Computed values

[HSEsol] MoV3 in Cmcm, (1 1 0) face, 9.8 Å thick: calculated E_gap = 0.00 eV